Calculated properties

Si, Zn_Si–V_Si, charge -1, spin 1/2, about Cs symmetry, nucleus: Si with 4 Si at 2.35 to 2.36 Å, 8.74 Å from the atom with the most spin, mean of 2 alike | r²SCAN on HSE06 geometries | net spin on the atom (in its Voronoi cell): 0.020 electrons